formula	space group	system	method	remark	result
W2IrRh	I4/mmm	(100) surface, 3.9 Å film	r²SCAN	doubtful	work function 4.51 eV
BaGaAl(100)	P4/nmm, No. 129	6.7 Å thin film	N12-SX	doubtful: it includes the strain energy of another functional's geometry	surface energy 0.83 J/m2